Calculated properties

compound	case	functional	remark	¹⁷O C_Q [MHz]
underdense amorphous InGaZnO4 of density 4.75 g/cm³	O atom (bonded to 2 In and 1 Ga; 2.85 Å from the defect) at an O vacancy (charge +2; the missing O was bonded to 1 In and 2 Ga; nearest metals In at 2.0 Å, Ga at 2.7 Å, Ga at 3.0 Å, Ga at 3.2 Å and Ga at 3.7 Å)	HSE06 on r2SCAN geometries	such values missed their lab check; a learned potential made the glass; includes a lasting rearrangement of the glass	6.61